{"compound": "La3Rh9B2Sb", "space_group": "P-3m1, no. 164", "system": "Cl dopant on a B site, 1 in 4", "method": "GGA-PBEsol", "density of states within about 0.4 eV of the Fermi level [states/eV per atom]": 0.622}